{"compound": "rhombohedral Sc3TiAl8", "space_group": "R3m, no. 160", "method": "r2SCAN", "magnetic moment per atom [μB/atom]": 0.02}
{"compound": "monoclinic Y6Cu2C", "space_group": "P21/c, no. 14", "method": "r2SCAN", "number of interstitial electrons per formula unit": 0.47}
{"compound": "tetragonal Cs2OsO2Br4", "space_group": "I4/mmm, no. 139", "method": "HSE06", "theoretical E_g^dir [eV]": 2.81, "theoretical band gap with SOC [eV]": 2.80, "theoretical direct band gap with SOC [eV]": 2.80}
{"compound": "Cu2CoGa", "space_group": "F-43m", "method": "r2SCAN", "N(E_F) [per eV per atom]": 0.34}